DFT results

PBEsol gives the (001) surface of SrPt2As2 in P21/c (13.3 Å film) a work function of 3.99 eV.
r2SCAN gives Ba<sub>2</sub>Pt<sub>3</sub>AuGa<sub>4</sub> in P-4m2 a density of states within about 0.4 eV of the Fermi level of 0.522 states/eV per atom.
r2SCAN gives a (100)-oriented Sc<sub>4</sub>AsS<sub>3</sub> surface in I4/mmm (t<sub>film</sub> = 7.8 Å) a work function of 2.96 eV.
HSE06 predicts that CdAl<sub>2</sub>Te<sub>4</sub> in P-42m has a computed widest gap near the Fermi level of 2.229 eV and a computed gap between filled and empty levels of 2.229 eV.